First-principles data

Crystal; Symmetry; Case; Theory; Remark; Ionization potential [eV]; experiment
LiGe2N3; Cmc2_1; (1 1 0) face, 14.3 Å film; r2SCAN meta-GGA; -; 5.88; -
Nb2Se3; P21/m; (010) surface, 3.4 Å film; r2SCAN meta-GGA; -; 4.82; -
BiSbS2I2; Pmc2_1; two-dimensional (2D) nanosheet, 2 layers; DFT-LDA; -; 6.39; -
AuLiTe4; P2/c; (0 1 0) face, 4.4 Å film; PBE+D3(BJ); -; 4.94; -
BaAg2SnSe4; I222; (001) surface, 8.6 Å film; HSE06@PBE; -; 5.80; -
ordered Mg0.5Zn0.5O; R-3m; (11-20) face, 9.1 Å film; DFT-LDA; -; 5.01; -
rutile germanium dioxide; -; (1 0 1) face, 9.7 Å film; r2SCAN meta-GGA; -; 7.76; -
InSb (indium antimonide); -; (110) slab, about 11 Å thick, with P for the outermost Sb; DFT (PBE); -; 4.71; -
ZrSSe; P-3m1; sheet, 1 layer; DFT (PBE); doubtful; 6.47; -
BaCaBi2S4F2; -; sheet; DFT (PBEsol); -; 5.22; -
alpha-calcium hydride; -; (1 0 0) face, 11.8 Å film; HSE06@PBE; -; 5.94; -
BP; -; (110) film, about 11 Å thick, with N for the outermost P; DFT-LDA; -; 5.24; -
TiGe2O6; C2/c; (0 0 1) face, 10.5 Å film; HSE06 hybrid DFT; doubtful: the result may have an error that comes from the set-up or the analysis; 8.52; -
2H-gallium antimonide; -; (10-10) face, 3.7 Å film; PBEsol+D3(BJ); -; 4.84; GaSb (F-43m): ionisation energy = 4.91 eV
rocksalt magnesium selenide; Fm-3m; (1 1 0) face, 3.9 Å film; DFT (PBEsol); -; 5.51; -
tetragonal tin monoxide; -; two-dimensional (2D) nanosheet, 2 layers; PBE+D3; -; 4.51; SnO (P4/nmm): ionisation energy = 4.65 eV (film, p-type, measured in air, photoelectron spectroscopy in air)